r²SCAN+rVV10 run on AgCl(100)/PbCl₂(001) interface finished: work of separation = 0.468 J m-2, shortest interfacial contact distance = 2.70 angstrom, interface dipole barrier = 0.582 eV
r²SCAN+rVV10 run on TiAl(001)/tetragonal GeO₂(110) interface, coincidence cell 4 finished: shortest interfacial contact distance = 1.98 angstrom, interface dipole barrier = -0.913 eV
r²SCAN+rVV10 run on ZnSe(110)/perovskite CaSnO₃(001) interface finished: work of separation = 1.20 J m-2, shortest interfacial contact distance = 2.00 angstrom, interface dipole barrier = 0.665 eV
a dielectric-dependent hybrid with spin–orbit coupling run on AgNbO₃/CaGe₀.₅Sn₀.₅O₃ interface on SrTiO₃(001) finished: valence-band edge of AgNbO3 above that of CaGe0.5Sn0.5O3 = 1.43 eV, calculated band gap E_g of AgNbO₃ = 2.18 eV, calculated band gap E_g of CaGe0.5Sn0.5O3 = 4.64 eV
r²SCAN+rVV10 with HSE06 band edges run on MgTe(10-10)/BaMg₂Bi₂(10-11) heterointerface finished: valence-band edge of MgTe above that of BaMg₂Bi₂ = -1.78 eV
HSE06 with spin–orbit coupling run on In₀.₄₃₇₅Ga₀.₅₆₂₅As₀.₄₃₇₅Sb₀.₅₆₂₅/In₀.₁₈₇₅Al₀.₈₁₂₅As₀.₁₂₅Sb₀.₈₇₅ interface on InAs(001) finished: conduction-band edge of In₀.₁₈₇₅Al₀.₈₁₂₅As₀.₁₂₅Sb₀.₈₇₅ above that of In₀.₄₃₇₅Ga₀.₅₆₂₅As₀.₄₃₇₅Sb₀.₅₆₂₅ = 0.904 eV, valence-band edge of In₀.₄₃₇₅Ga₀.₅₆₂₅As₀.₄₃₇₅Sb₀.₅₆₂₅ above that of In₀.₁₈₇₅Al₀.₈₁₂₅As₀.₁₂₅Sb₀.₈₇₅ = 0.161 eV, calculated band gap E_g of In₀.₄₃₇₅Ga₀.₅₆₂₅As₀.₄₃₇₅Sb₀.₅₆₂₅ = 0.307 eV, calculated band gap E_g of In₀.₁₈₇₅Al₀.₈₁₂₅As₀.₁₂₅Sb₀.₈₇₅ = 1.37 eV
DFT (PBEsol) run on Hf₂TiHg₃B₄ (hafnium titanium mercury boride) [P-3m1, No. 164] finished: crystallographic density D_x = 12.68 g/cc, decomposition energy (negative if stable) = 8 meV per atom, DOS at the Fermi level = 0.27 per eV per atom
r²SCAN+rVV10 run on C2221 BaNb2O6(010) on I4/mcm AgAuF4(110) finished: work of separation = 0.931 J m-2, shortest interfacial contact distance = 2.19 angstrom, interface dipole barrier = 0.277 eV
r2SCAN meta-GGA run on Cr₅B₆ (chromium boride) [Cmmm, No. 65] finished: bulk modulus B = 284 GPa
r²SCAN+rVV10 with HSE06 band edges run on Cmcm Pd3S(001) on Pna21 ZnSiN2(010) (remark: this method failed a lab check: a barrier's change between two metals on one substrate) finished: φ_Bn = 2.74 eV, φ_Bp = 2.14 eV
r²SCAN+rVV10 with HSE06 band edges run on Cu₂SnTe₃(010) on MgO(100) (remark: this method failed a lab check: a barrier's change between two metals on one substrate) finished: φ_Bn = 4.68 eV, φ_Bp = 2.01 eV
r²SCAN+rVV10 run on NiAs(10-10)/CaS(100) interface finished: shortest interfacial contact distance = 2.57 angstrom, interface dipole barrier = 1.02 eV
r²SCAN+rVV10 run on P-6m2 WC(11-20) on Pbcn Mo2C(010) finished: work of separation = 5.51 J m-2, shortest interfacial contact distance = 2.02 angstrom, work function difference (WC minus Mo₂C) = 0.441 eV
r²SCAN with hybrid band edges run on amorphous PScO4 on GaN (remark: a learned potential made the glass) finished: hole barrier height = 1.62 eV
r²SCAN+rVV10 with HSE06 band edges run on LiBr(110)/Cu₂GeSe₃(010) heterointerface finished: valence-band edge of LiBr above that of Cu₂GeSe₃ = -2.55 eV, conduction-band edge of LiBr above that of Cu₂GeSe₃ = 3.10 eV
r²SCAN+rVV10 with HSE06 band edges run on CaS(100)/Si₃Ge(110) [diamond structure (100)] heterointerface finished: valence-band edge of CaS above that of Si₃Ge = -2.31 eV, conduction-band edge of CaS above that of Si₃Ge = 0.261 eV
r²SCAN+rVV10 run on P63/mmc WSe2(0001) on R-3m MgAl2Se4(0001) finished: work of separation = 0.243 J m-2, shortest interfacial contact distance = 3.66 angstrom, interface dipole barrier = 0.0651 eV
r2SCAN meta-GGA run on W₂Co₃Ge (tungsten cobalt germanide) [P6₃/mmc, No. 194] finished: crystallographic density D_x = 13.87 g/cc, decomposition energy (negative if stable) = 72 meV per atom, cohesive energy = 5.63 eV atom⁻¹, DOS at the Fermi level = 0.90 per eV per atom
r2SCAN meta-GGA run on DyOs₂SiC [Cmcm, No. 63] (remark: 4f levels left out) finished: calculated band-gap energy = 0.00 eV
r2SCAN meta-GGA run on Ta₄Ni₄B₃ (tantalum nickel boride) [P-6m2, No. 187] finished: calculated band-gap energy = 0.00 eV
r2SCAN meta-GGA run on ZrTe [I41md] finished: crystallographic density D_x = 7.47 g/cc, decomposition energy (negative if stable) = 13 meV per atom, cohesive energy = 5.01 eV atom⁻¹, DOS at the Fermi level = 0.06 per eV per atom
r²SCAN+rVV10 run on BaBr₂(100)/BaNiO₃(11-20) interface finished: work of separation = 1.04 J m-2, shortest interfacial contact distance = 2.57 angstrom, interface dipole barrier = 2.00 eV
r²SCAN+rVV10 with HSE06 band edges run on LiBr(100)/Ga₂AsP(100) [zincblende (110)] heterointerface, coincidence cell 2 finished: valence-band edge of LiBr above that of Ga₂AsP = -2.47 eV, conduction-band edge of LiBr above that of Ga₂AsP = 1.90 eV
r²SCAN+rVV10 with HSE06 band edges run on Au(110) on In₂O₃(110) (remark: this method failed a lab check: a barrier's change between two metals on one substrate) finished: φ_Bn = 0.175 eV, φ_Bp = 2.43 eV
r²SCAN+rVV10 with HSE06 band edges run on Ni(111) on rhombohedral Al₂O₃(0001) (remark: this method failed a lab check: a barrier's change between two metals on one substrate) finished: φ_Bn = 5.42 eV, φ_Bp = 2.77 eV [lab value: Ni on Al2O3 (amorphous): Schottky barrier for electrons 2.9 eV (film, ALD oxide, Ni/Al2O3/Ni diodes, Fowler-Nordheim tunnelling)]
r²SCAN+rVV10 run on trigonal La₂O₃(0001)/Zn₃Mo₂O₉(001) interface finished: work of separation = 1.58 J m-2, shortest interfacial contact distance = 1.88 angstrom, interface dipole barrier = -1.12 eV
r2SCAN meta-GGA run on TaRe₃B₂ (tantalum rhenium boride) [Fmm2, No. 42] finished: calculated band-gap energy = 0.00 eV
r²SCAN+rVV10 run on Sr₂Nb₅O₉(001)/MgO(100) interface (remark: this method failed a lab check: work of separation) finished: work of separation = 1.98 J m-2
r²SCAN+rVV10 run on CaSe(100)/FeAs₂(101) interface finished: work of separation = 0.684 J m-2, shortest interfacial contact distance = 2.84 angstrom, interface dipole barrier = -1.18 eV
r²SCAN+rVV10 with HSE06 band edges run on Nd(0001) on AlN(10-10) (remark: this method failed a lab check: a barrier's change between two metals on one substrate; 4f levels left out) finished: φ_Bn = 2.41 eV, φ_Bp = 3.24 eV
r²SCAN+rVV10 with HSE06 band edges run on P-6m2 TaN(10-10) on P21/c ZrO2(11-1), fit 2 (remark: this method failed a lab check: a barrier's change between two metals on one substrate) finished: φ_Bn = 2.42 eV, φ_Bp = 2.79 eV
r²SCAN+rVV10 with HSE06 band edges run on KBr(110)/BaSiN₂(010) heterointerface, coincidence cell 2 finished: valence-band edge of KBr above that of BaSiN₂ = -3.50 eV, conduction-band edge of KBr above that of BaSiN₂ = -2.12 eV